Computed values

| formula | symmetry | method | remark | result |
|---|---|---|---|---|
| Sr4RuPd | C2/c | r2SCAN meta-GGA | the magnetic order is undecided | site magnetic moment (max.) 0.59 Bohr magnetons; saturation magnetic polarisation J$_{s}$ 0.04 T; magnitude of the spin polarization at the Fermi level 11 %; energy change from FM to the most stable non-FM ordering 3 meV per magnetic atom |
| GdV2O4 | I41/amd | r2SCAN meta-GGA | the magnetic order is undecided | site magnetic moment (max.) 6.82 Bohr magnetons; saturation magnetic polarisation J$_{s}$ 0.00 T; magnitude of the spin polarization at the Fermi level 0.00 %; energy change from FM to the most stable non-FM ordering -63 meV per magnetic atom |
| orthorhombic CuPtO$_{2}$ | Pmna | r2SCAN meta-GGA | - | site magnetic moment (max.) 0.58 Bohr magnetons; saturation magnetic polarisation J$_{s}$ 0.00 T; energy change from FM to the most stable non-FM ordering -33 meV per magnetic atom |
| triclinic GdCuW$_{2}$O$_{8}$ | P$\bar{1}$ | r2SCAN+U | the magnetic order is undecided | site magnetic moment (max.) 6.86 Bohr magnetons; saturation magnetic polarisation J$_{s}$ 0.54 T; energy change from FM to the most stable non-FM ordering 0.0 meV per magnetic atom |